Within HSE06, monoclinic GeAs (C2/m) is found to have a size of the change in the HSE06 band gap for 1% of stretch in the plane of 163.7 meV.